{"formula": "reaction CoCl2* + SiCl3* → CoCl* + SiCl4* on the Co/Si-terminated CoSi2(110) surface", "xc": "optB88-vdW//rev-vdW-DF2", "remark": "this method puts whole depositions too far uphill", "energy of reaction with all species adsorbed separately [eV]": 0.20}
{"formula": "amorphous CaMgSi2O6 network", "case": "reaction Si-O + NH3 → Si-NH2 + H-O of one molecule with one Si-O bond, at one 1.68 Å bond picked as typical, with the attacked Si bonded to 4 O, and the leaving O to 2 Si and 1 Mg at angles of 96° and 126° to the bond", "xc": "r2SCAN+rVV10", "remark": "this method missed its lab check on reaction energies; a learned potential made the glass; other bonds change too; the search is unsure in glasses with a metal; includes a lasting rearrangement of the glass", "reaction energy ΔE referenced to the isolated molecule and the bare glass, negative if favorable [eV]": 1.13}
{"formula": "NiSi(010) surface step CH3NC(CH3)N(ad) → CH3CNCH3(ad) + N(ad) (Ni/Si-terminated, cell edges b < a < c)", "xc": "rev-vdW-DF2", "remark": "not checked against measurements", "energy of reaction with all species adsorbed separately [eV]": -0.44}
{"formula": "elementary step *Si2Cl6 → *SiCl2SiCl3 + *Cl on the Si/Ti-terminated (131) facet of TiSi2 (C54 structure, a < b < c)", "xc": "optB88-vdW//rev-vdW-DF2", "remark": "not checked against measurements", "energy of reaction with all species adsorbed separately [eV]": -2.60}
{"formula": "reaction Ta(N(CH3)2)5(NH)* → Ta(HN(CH3)2)(N(CH3)2)4N* on N-terminated ε-TaN(10-11)", "xc": "rev-vdW-DF2", "remark": "this method puts whole depositions too far uphill", "energy of reaction with all species adsorbed separately [eV]": -0.10}
{"formula": "Ir(cyclo[C(CH2)CHCHCHCH])(chd)* → Ir(chd)* + cyclo[C(CH2)CHCHCHCH]* on Ir(100)", "case": "chd: 1,3-cyclohexadiene", "xc": "RPBE//rev-vdW-DF2", "remark": "this method puts whole depositions too far uphill; an adsorbate's ring lies on the surface, and has nearly left its metal", "energy of reaction with all species adsorbed separately [eV]": -0.80}
{"formula": "Si0.5Ge0.5(100)-(2×1):H (one H per dimer atom)", "case": "etch step H(g) → H (on the site's neighbour Si), with none of the surface's bonds parted (the first reaction of H• near the Si-Si back bond of (*Si)2SiH2; once the site has reacted with 1 H2), near the site: one Si that starts bonded to Si at 2.35, Si at 2.36, Si at 2.39 and Ge at 2.41 Å, 1.22 nm² cell", "xc": "HSE06-D3(BJ)//r2SCAN+rVV10", "remark": "not checked against measurements; one random arrangement of the alloy", "ΔE (separated reactants → product) [eV]": -0.66}
{"formula": "α-cristobalite SiO2(101) surface with 4.9 single silanol groups/nm²", "case": "reaction Y-O-H* + ZrCl4 → Y-O-ZrCl3* + HCl (next cycle's ligand exchange; following O-H* + YCp3 → O-Y(C5H5)2* + CpH and then O-Y(C5H5)2* + H2O → O-Y(C5H5)(OH)* + CpH and then O-Y(C5H5)(OH)* + H2O → O-Y(OH)2* + CpH; the grafted Y is bonded to three O and one OH of the surface), 1.63 nm² cell", "xc": "HSE06-D3(BJ)//r2SCAN+rVV10", "remark": "not checked against measurements; a surface group had already gained or lost an atom, unlike in the equation; the starting fragment isn't quite the equation's", "overall reaction energy ΔE (isolated reactants → isolated products) [eV]": -0.77, "net energy change from isolated reactants to isolated products at the most favorable site examined [eV]": -0.93, "relative energy of the adsorbed product state before desorption (separated reactants = 0) [eV]": -1.41, "energy required to desorb the gaseous product [eV]": 0.64}
{"formula": "reaction Cu(hfac)(cod)* → Cu(cyclo[CH2CH2CHCHCH2CHCHCH])(hfac)* + H* on Al/Cu-terminated θ-CuAl2(101)", "case": "cod: 1,5-cyclooctadiene, hfac: hexafluoroacetylacetonate", "xc": "RPBE//rev-vdW-DF2", "remark": "this method puts whole depositions too far uphill; a bond is so stretched that an adsorbate may be little more than its pieces", "energy of reaction with all species adsorbed separately [eV]": 0.46}
{"formula": "dissociation of adsorbed PH3 into PH2* and H* on Al-terminated Ni2Al3(10-11)", "xc": "RPBE//rev-vdW-DF2", "remark": "not checked against measurements", "energy of reaction with all species adsorbed separately [eV]": -1.11}
{"formula": "the reaction PtF* + H* → Pt* + HF* on Pt(111)", "xc": "RPBE//rev-vdW-DF2", "remark": "this method puts whole depositions too far uphill", "energy of reaction with all species adsorbed separately [eV]": 0.33}
{"formula": "bare Si(001)-(2×1) surface, biaxial strain +3.0%", "case": "reaction Bi (second layer) + Si (top layer) → Bi (top layer) + Si (second layer) (direct exchange between the top two layers; the two bonded atoms swap places directly, with no adatom or vacancy to help), 2.51 nm² cell", "xc": "r2SCAN+rVV10", "remark": "not checked against measurements; a bare dimer is flat rather than buckled in some state; on this stretched face a flat dimer may be lower", "reaction energy to the product at the most stable site found [eV]": -1.42}
{"formula": "reaction CHC* → CH* + C* on Ru/Si-terminated CsCl-type RuSi(110) precovered with 14.4 Si per nm²", "case": "0.97 nm² cell", "xc": "optB88-vdW//rev-vdW-DF2", "remark": "not checked against measurements; an adsorbed state may be short-lived; the surface itself rearranges", "energy of reaction with all species adsorbed separately [eV]": -1.27}
{"formula": "W(110) + 3.5 Br nm⁻² (terrace)", "case": "etch step *WBr4 + *Br → WBr5(g) (the W is an adatom, and takes Br from the terrace), 1.13 nm² cell", "xc": "RPBE//r2SCAN+rVV10", "remark": "not checked against measurements; other bonds change too; the open-shell product is less sure", "overall reaction energy to the desorbed products [eV]": 4.01, "energy change on desorption of the gaseous product [eV]": 3.40}
{"formula": "amorphous GaF3", "case": "ligand transfer F* + Si(CH3)4 → CH3* + SiF(CH3)3, which hands CH3 to a top Ga atom (originally bonded to 5 F), 1.39 nm² cell", "xc": "r2SCAN+rVV10", "remark": "not checked against measurements; one site of one small amorphous model; the product has a lower form", "overall reaction energy, separated reactants to separated products [eV]": 0.38, "energy change on desorption of the gaseous product [eV]": 1.40}
{"formula": "reaction Al(iPr-amd)(CH3)* → Al(CH3)* + iPr-amd* on Al/Cu-terminated η2-CuAl(001) (axes b < c < a)", "case": "iPr-amd: N,N'-diisopropylacetamidinate", "xc": "optB88-vdW//rev-vdW-DF2", "remark": "this method puts whole depositions too far uphill", "energy of reaction with all species adsorbed separately [eV]": 0.36}
{"formula": "Al(CH3CH(CH2)CH3)_ads + H_ads → Al_ads + CH3CH(CH3)CH3_ads on a RuAl(110) slab with a mixed Al/Ru top layer", "xc": "rev-vdW-DF2", "remark": "this method puts whole depositions too far uphill", "energy of reaction with all species adsorbed separately [eV]": 0.24}
{"formula": "amorphous Y2O3", "case": "reaction Y-O + HBr → Y-Br + H-O of one molecule with one Y-O bond, mean over 3 typical bonds", "xc": "r2SCAN on r2SCAN+rVV10 geometries", "remark": "the same calculation in r2SCAN+rVV10 missed its lab check on reaction energies; a learned potential made the glass; the search is unsure in glasses with a metal; at some sites the attacked bond doesn't fully break", "reaction energy ΔE referenced to the isolated molecule and the bare glass, negative if favorable [eV]": 0.08}
{"formula": "dissociation of adsorbed Cp into adsorbed cyclo[CCHCHCHCH] and an adsorbed H atom on the Al-terminated NiAl(100) surface", "xc": "rev-vdW-DF2", "remark": "not checked against measurements", "energy of reaction with all species adsorbed separately [eV]": 0.23}
{"formula": "SiH4* + F* → SiH3* + HF* at the Si-terminated (10-12) facet of TaSi2 with 15.7 F per nm² already preadsorbed", "case": "1.53 nm² cell", "xc": "optB88-vdW//rev-vdW-DF2", "remark": "not checked against measurements; the surface itself rearranges; the layer rearranges into a lower form than its reference; an adsorbed state may be short-lived; it may split as it lands; the layer rearranges into a higher form than its reference, and a lower one may exist; the layer has a lower arrangement that the search missed; the search may have missed a lower arrangement of the layer; may include a further rebuilding of the surface", "energy of reaction with all species adsorbed separately [eV]": 1.67}
{"formula": "amorphous Ga2O3 network", "case": "reaction Ga-O + HBr → Ga-Br + H-O of one molecule with one Ga-O bond, at one 1.79 Å bond picked for a low transition state and for a low product, with the attacked Ga bonded to 4 O, and the leaving O to 2 Ga at an angle of 103° to the bond", "xc": "r2SCAN+rVV10", "remark": "this method missed its lab check on reaction energies; a learned potential made the glass; other bonds change too; the search is unsure in glasses with a metal; the molecule falls apart with no barrier; the attacked bond doesn't fully break", "reaction energy ΔE referenced to the isolated molecule and the bare glass, negative if favorable [eV]": -1.68}
{"formula": "reaction Ti(CH3CH(CH3)O)* → Ti(CH3CH(CH2)O)* + H* on Si/Ti-terminated Ti5Si3(0001)", "xc": "rev-vdW-DF2", "remark": "this method puts whole depositions too far uphill; the program warned about an electronic state", "energy of reaction with all species adsorbed separately [eV]": -1.53}
{"formula": "H-covered Ge(110) surface, apart from the reacting sites", "case": "reaction AsH2* + H* → AsH* + H2(g) (elimination from an adsorbed fragment; the group's H leaves with the other site's H) at two bonded surface atoms (Ge-AsH2 and Ge-H), 1.36 nm² cell", "xc": "RPBE//r2SCAN+rVV10", "remark": "not checked against measurements", "reaction energy to the separated products at the best site found [eV]": 1.03}
{"formula": "OSG (SiCOH) with one methyl group per three Si atoms (modeled as Si30C10O55H30)", "case": "reaction Si-O + CH3OH → Si-OCH3 + H-O of one molecule with one Si-O bond, at one 1.63 Å bond picked for a low transition state, with the attacked Si bonded to 4 O, and the leaving O to 2 Si at an angle of 126° to the bond", "xc": "PBE0-D3(BJ) on r2SCAN+rVV10 geometries", "remark": "the same calculation in r2SCAN+rVV10 missed its lab check on reaction energies; the glass is a bond-switching model", "reaction energy ΔE referenced to the isolated molecule and the bare glass, negative if favorable [eV]": -0.30}